| Crystal | Case | Method | Remark | Result |
|---|---|---|---|---|
| interstitial oxygen in amorphous indium gallium zinc oxide (In:Ga:Zn = 2:1:3) | at a site where it rests at charge 0 as a peroxide ion, with O bonded to Zn at 2.01 Å, Zn at 2.01 Å, Zn at 2.05 Å, and O bonded to Zn at 1.92 Å, In at 2.20 Å, Fermi level at the conduction band minimum, against ½O2 | HISS | a learned potential made the glass; not checked against measurements, and a related check on crystals missed; a single hole may be bound too weakly; one site in one model | formation energy (charge -1) -0.12 eV |
| the reaction Ru(PhEt)* → Ru* + PhEt* on Ru(0001) | PhEt: ethylbenzene | r²SCAN+rVV10//rev-vdW-DF2 | this method puts whole depositions too far uphill | reaction energy (each species adsorbed separately) -0.45 eV |
| gas-phase reaction ZrCp2Me2 + HF → ZrCpMe2F + CpH | - | transition-state theory on ωB97M-V//PBE0-D3(BJ) | not checked against measurements; the barrier from the reactants' complex may be much higher | log10 of the rate per molecule in s⁻¹ under 100 Pa of the co-reactant (200 °C) -4.3; log10 of the rate per molecule in s⁻¹ under 100 Pa of the co-reactant (300 °C) -3.0; log10 of the rate per molecule in s⁻¹ under 100 Pa of the co-reactant (400 °C) -2.1 |
| Ag substituting for one W atom at a depth of 1.5 Å in W(100) | - | r²SCAN+rVV10 on rescaled rev-vdW-DF2 geometries | the same calculation in rev-vdW-DF2 missed its lab check on pure metals | substitution energy (Ag taken from solid Ag, W returned to solid W) 2.10 eV; segregation energy (from the like site 4.6 Å deep, negative if this site is favored) -0.66 eV |
| (OH + H)/Si(100)-(2×1) (one pair per dimer, all OH on one side of the row) | O atom (in C2H4O2; bonded to H and C) of reacted acetic acid (inserted into a surface Si-Si bond), coverage 0.85 × 10¹⁴ cm⁻² | r²SCAN ΔSCF on r²SCAN+rVV10 geometries | not checked against measurements; other products may be lower | core-level O 1s binding-energy shift (relative to O bonded to H and C in gaseous AcOH) -2.74 eV; initial-state part of the O 1s shift (relative to O bonded to H and C in gaseous AcOH) -0.55 eV; final-state (screening) part of the O 1s shift (relative to O bonded to H and C in gaseous AcOH) -2.19 eV |
| Au on Mo's site in free-standing monolayer 2H-MoS2 | - | HSE06 | such values missed their lab check | transition level above valence band (0/-1) 1.55 eV; transition level below conduction band (0/-1) 0.68 eV; transition level relative to the vacuum level (0/-1) -4.83 eV; transition level above valence band (-1/-2) 2.53 eV; transition level below conduction band (-1/-2) -0.31 eV; transition level relative to the vacuum level (-1/-2) -3.84 eV |
| polar orthorhombic (Pca21) ZrO2 with Ce on 3.12% of the cation sites | stress-free, one quasi-random Zr31CeO64 cell, lowest unconstrained path found for polarization reversal in 32 formula units | r2SCAN | not checked against measurements | switching barrier 35.3 meV per formula unit |
| hydroxylated monoclinic ZrO2(-111), with 4.5 bridging OH per nm² | reaction O-H* + MoCl5 → O-MoCl4* + HCl at a full inhibitor layer of acetylacetone (enol) (bound by Hacac + OH* → C5H7O2* + H2O; 3.0 per nm²), 1.33 nm² cell | r²SCAN+rVV10 | not checked against measurements; an unconfirmed saddle | transition-state energy (relative to the separated reactants) 1.15 eV; shift of the transition-state energy by the inhibitor (inhibited less uninhibited surface, each at its best site) 3.24 eV |
| a-InGaO (In:Ga = 1:1) | nearest metal to an H on metal at an O vacancy holding two H (charge +2) | LAK ΔSCF on r²SCAN geometries | not checked against measurements; a learned potential made the glass; some sites aren't minima in HSE06 | scatter (1σ) of the core-level Ga 2p binding-energy shift (over 4 sites where that is Ga) 0.30 eV |
| reaction Ru(Me-amd)2* → Ru(Me-amd)* + Me-amd* on Al-terminated RuAl(100) | Me-amd: N,N'-dimethylacetamidinate | optB88-vdW//rev-vdW-DF2 | this method puts whole depositions too far uphill | reaction energy (each species adsorbed separately) -0.15 eV |
| gas-phase dissociative ionization e⁻ + TaEtCl → TaCl⁺ + C2H5 + 2 e⁻ | - | B2GP-PLYP-D3(BJ)//ωB97X-D3(BJ) | not checked against measurements; a ground state's spin is unsure | thermochemical threshold energy at 0 K 10.69 eV |
| single gas-phase pair of neutral Na and Hf atoms | head-on impact, CM-frame energies, lowest electronic state obtained | scalar-relativistic PBE0 | not checked against measurements; lacks spin-orbit coupling, which matters here | distance of closest approach (at 1 eV) 2.288 Å; distance of closest approach (at 3 eV) 1.946 Å; distance of closest approach (at 10 eV) 1.577 Å; distance of closest approach (at 30 eV) 1.285 Å; distance of closest approach (at 100 eV) 0.979 Å |